First-principles data

According to r2SCAN+rVV10, the etch step (*O)2SiF(OH) + HF(g) + HF(g) → (*O)SiF2(OH) + *OH + HF(g) (HF breaking the Si-O back bond, with a second HF as the proton's relay) on amorphous SiO2 slab with an areal density of 4.1 OH per nm² (bonded neighbors of one Si in the initial state: F (1.59 Å), O (1.59 Å), O (1.61 Å), O (1.63 Å), lateral cell area 1.45 nm²) (remark: not checked against measurements; one patch of a glass that a learned potential made; one site of one small amorphous model; the reference surface relaxed to a lower form; the surface is metastable, as it has a lower form) has a co-adsorption energy of both molecules before reaction (negative if bound) of -1.26 eV, a reaction energy (from the separated reactants to the separated products) of -0.35 eV, a reaction energy (from the separated reactants to the separated products, at the best site found) of -0.73 eV and a reaction energy (from the separated reactants to the adsorbed products, before desorption) of -1.08 eV.